Simulation summary

YPdSn (F-43m); DFT (LDA); c44 23.68 GPa; Poisson's ratio (Hill) 0.363; longitudinal acoustic velocity (polycrystalline average) 4.287 km s⁻¹; transverse elastic wave velocity in the polycrystal 1.988 km s⁻¹; θD from the mean sound velocity 235.2 K
SnMgS2 (P4mm), at 1 GPa; rev-vdW-DF2; V/N 23.6 A^3/atom
HfO9Pb3Ti2 (Cmm2, no. 35); SevenNet-0 (machine-learned potential); E_form -2.44 eV per atom
Mg2O6PbZr (Fm-3m, no. 225); DFT-PBEsol; E_form -1.76 eV per atom
GaInLa (P-6m2, no. 187), +1.5% (10-10) biaxial strain, out-of-plane dimension fixed; DFT-PBEsol; ⟨dNN⟩ 2.881 angstrom; shortest In–neighbor distance in the first coordination shell 2.615 angstrom; distance from indium to the furthest atom in its first coordination sphere 2.628 angstrom
HfN2Zr (P4/mmm, no. 123); DFT-PBE; E_form -1.76 eV per atom
F5FePtRb (Imma, no. 74); PBE+U; lattice constant a 6.596 angstrom; unit-cell parameter b 7.538 angstrom; c-axis length 10.87 angstrom
Zr2CS MAX phase (P63/mmc), at 7.5 GPa; DFT-PBE; density of states N(E) averaged over approximately EF ± 0.2 eV 0.187 states/eV per atom
fcc Al; PBE+SOC; density of states N(E) averaged over approximately EF ± 0.2 eV 0.400 states/eV per atom; Fermi-surface average of vF 15.03 10⁵ m/s
GePt8Si7 (Cm, no. 8), +0.5% biaxial strain parallel to (010); DFT-PBE; distance from germanium to the furthest atom in its first coordination sphere 2.939 angstrom; out-of-plane strain ε⊥ for the (010) orientation -0.533 %
LaLuO3 (P3m1, no. 156); GW (G0W0@PBE) (remark: doubtful); computed VBM–CBM gap 4.68 eV [experiment: LaLuO3 (perovskite, Pnma): optical gap 5.6 eV]
Cd2OS (P4/mmm, no. 123), +1% (110) biaxial strain, out-of-plane dimension fixed; PET-OMat-S (machine-learned potential); elastic strain energy 2.112 meV per atom; mean in-plane normal stress in the tension-positive convention 1.887 GPa
AuBiCuSn (P2/m, no. 10), under uniaxial strain of +1.6% in the [010] direction; DFT-PBEsol; density of states N(E) averaged over approximately EF ± 0.2 eV 0.401 states/eV per atom
GeSi3Ti2V2 (Pmm2, no. 25), under uniaxial strain of +3% in the [001] direction; DFT-PBEsol; distance from titanium to the furthest atom in its first coordination sphere 2.953 angstrom; average lateral strain -1.237 %
AlBi2FeO6 (P4/mmm, no. 123), at a pressure of 12 GPa; PBE+U (remark: doubtful); largest single-site spin moment (m_max) 4.120 μB
LiZn (Pm-3m, no. 221); PET-OMat-S (machine-learned potential); c44 43.28 GPa; Poisson's ratio (Hill) 0.280